Ti + Tc system (two neutral atoms in free space), lowest state found, referenced to the free atoms; scalar-relativistic r²SCAN (remark: not checked against measurements; r2SCAN's free Ti atom has a configuration that isn't the lowest in CCSD(T); r2SCAN's free Tc atom has a configuration that isn't the lowest in CCSD(T)); V(r = 1.5 Å): 0.489 eV; V(r = 1.6 Å): -2.142 eV; V(r = 1.8 Å): -3.668 eV
Li + Sr system (two neutral atoms in free space), lowest state found, referenced to the free atoms; scalar-relativistic r²SCAN (remark: not checked against measurements); V(r = 1.4 Å): 9.014 eV; V(r = 1.5 Å): 6.652 eV; V(r = 1.6 Å): 5.051 eV; V(r = 1.8 Å): 3.176 eV; V(r = 2 Å): 2.035 eV; V(r = 2.2 Å): 1.281 eV
Na + W system (two neutral atoms in free space), lowest state found, referenced to the free atoms; scalar-relativistic CCSD(T) (remark: not checked against measurements; lacks spin-orbit coupling, which matters here; less sure, as one determinant describes the pair poorly); V(r = 1.6 Å): 8.844 eV; V(r = 1.8 Å): 3.971 eV; V(r = 2 Å): 1.453 eV; V(r = 2.2 Å): 0.082 eV; V(r = 2.4 Å): -0.649 eV; V(r = 2.6 Å): -1.000 eV
Zr + Bi system (two neutral atoms in free space), lowest state found, referenced to the free atoms; scalar-relativistic PBE0 (remark: not checked against measurements; lacks spin-orbit coupling, which matters here); V(r = 1.1 Å): 197.2 eV; V(r = 1.2 Å): 132.9 eV; V(r = 1.3 Å): 90.25 eV; V(r = 1.4 Å): 61.30 eV; V(r = 1.5 Å): 41.60 eV; V(r = 1.6 Å): 28.19 eV
Al + Ar system (two neutral atoms in free space), lowest state found, referenced to the free atoms; scalar-relativistic r²SCAN (remark: not checked against measurements); V(r = 0.125 Å): 11706.8 eV; V(r = 0.15 Å): 8557.4 eV; V(r = 0.2 Å): 4955.9 eV; V(r = 0.25 Å): 3116.3 eV; V(r = 0.3 Å): 2107.6 eV; V(r = 0.35 Å): 1519.7 eV
Sc + Ta system (two neutral atoms in free space), lowest state found, referenced to the free atoms; scalar-relativistic ωB97M-V (remark: not checked against measurements; lacks spin-orbit coupling, which matters here); V(r = 1 Å): 135.4 eV; V(r = 1.1 Å): 85.26 eV; V(r = 1.2 Å): 54.00 eV; V(r = 1.3 Å): 33.46 eV; V(r = 1.4 Å): 20.22 eV; V(r = 1.5 Å): 11.77 eV
an isolated pair of neutral Kr and Rb atoms, lowest electronic state found, relative to the separate atoms; scalar-relativistic LDA (remark: not checked against measurements); V(r = 0.7 Å): 669.9 eV; V(r = 0.8 Å): 419.5 eV; V(r = 0.9 Å): 277.6 eV; V(r = 1 Å): 188.9 eV; V(r = 1.1 Å): 130.5 eV; V(r = 1.2 Å): 91.94 eV
Rb + Pd system (two neutral atoms in free space), lowest state found, referenced to the free atoms; scalar-relativistic ωB97M-V (remark: not checked against measurements); V(r = 0.7 Å): 841.3 eV; V(r = 0.8 Å): 516.1 eV; V(r = 0.9 Å): 314.1 eV; V(r = 1 Å): 192.2 eV; V(r = 1.1 Å): 119.7 eV; V(r = 1.2 Å): 75.65 eV